[WC] Ca₃SbBr₃ (Pm3̄m): effective mass of electrons = 0.40 m_0
[GGA-PBEsol] RbNa2CuSe2 (I4mm): effective mass of electrons = 0.31 m_0
[TASK] Y₂TeSeH₂ (P6̄m2): effective mass of electrons = 0.34 m_0
[rVV10] B2Se2ClF (Amm2): effective mass of electrons = 0.60 m_0